Calculated properties

According to PBE0-D3(BJ)/SMD//B3LYP-D4, the reaction of the OH⁻ anion with Ga(OH)2(H2O)–PH2 (model compound for GaP) that cleaves the Ga–P linkage in water (microsolvated by 2 additional H2O, c(etchant) = 1 mol/L, bond hydrolysis) (remark: this method missed its lab check; includes the metal's uptake of water; the metal may hold too few waters) has a Gibbs energy of the reactant complex relative to the separated reactants (25 °C) of -65.0 kJ/mol, a Gibbs energy of the first transition state relative to the separated reactants (Ga-O forms and Ga-P breaks, 25 °C) of 31.1 kJ/mol, a Gibbs energy of the intermediate relative to the separated reactants (with the bond broken and no new group other than water on the metal, 25 °C) of 7.1 kJ/mol, a Gibbs energy of the second transition state relative to the separated reactants (H transfer, 25 °C) of 5.5 kJ/mol and a Gibbs energy of the product complex relative to the separated reactants (25 °C) of -57.2 kJ/mol.
At the PBE0-D3(BJ)/SMD//B3LYP-D4 level, the aqueous cleavage of the Si-H bond of SiH(SiH3)2-H (a cluster model of silicon) by F⁻ with NH4⁺ (3 further explicit waters, etchant at 1 mol/L, its parts already together, associative path) (remark: this method missed its lab check) shows a Gibbs energy of the reactant complex relative to the separated reactants (25 °C) of 26.2 kJ/mol, a Gibbs energy of the first transition state relative to the separated reactants (Si-F forms, 25 °C) of 72.3 kJ/mol, a Gibbs energy of the intermediate relative to the separated reactants (adduct, 25 °C) of 64.6 kJ/mol, a Gibbs energy of the second transition state relative to the separated reactants (Si-H breaks and H transfer, 25 °C) of 96.7 kJ/mol and a Gibbs energy of the product complex relative to the separated reactants (25 °C) of 10.0 kJ/mol.
According to r2SCAN-D4/SMD//B3LYP-D4, the aqueous-phase breaking of the Si-Cl bond of Si(OH)3-Cl by the F⁻ ion (3 extra explicit H2O, [etchant] = 1 M, associative pathway) (remark: this method missed its lab check) has a Gibbs energy of the reactant complex relative to the separated reactants (25 °C) of -4.1 kJ/mol, a Gibbs energy of the first transition state relative to the separated reactants (Si-F forms, 25 °C) of 20.3 kJ/mol, a Gibbs energy of the intermediate relative to the separated reactants (adduct, 25 °C) of -9.6 kJ/mol, a Gibbs energy of the second transition state relative to the separated reactants (Si-Cl breaks, 25 °C) of -6.8 kJ/mol and a Gibbs energy of the product complex relative to the separated reactants (25 °C) of -81.1 kJ/mol.
At the r2SCAN-D4/SMD//B3LYP-D4 level, Ge-Ge bond breaking by HF in aqueous germanium etching (cluster model GeH(OH)2-GeH3) (3 extra explicit H2O, [etchant] = 1 M, associative pathway) (remark: this method missed its lab check) shows a Gibbs energy of the reactant complex relative to the separated reactants (25 °C) of 15.0 kJ/mol, a Gibbs energy of the first intermediate relative to the separated reactants (adduct, 25 °C) of 50.4 kJ/mol, a Gibbs energy of the second transition state relative to the separated reactants (Ge-Ge breaks, 25 °C) of 133.4 kJ/mol, a Gibbs energy of the second intermediate relative to the separated reactants (with the bond broken and a new group on the center, 25 °C) of 123.5 kJ/mol and a Gibbs energy of the product complex relative to the separated reactants (25 °C) of 1.1 kJ/mol.